Simulation summary

According to r2SCAN+rVV10, a K_i center in paraguanajuatite (Bi2Se3) has a closest potassium–selenium distance, charge state +1 of 2.95 Å.
At the DD-RSH-CAM level, interstitial K in α-GeSe in Pnma (remark: this charge state isn't settled) shows a closest potassium–selenium distance, charge state +1 of 2.79 Å and a closest potassium–selenium distance, charge state -1 of 2.83 Å.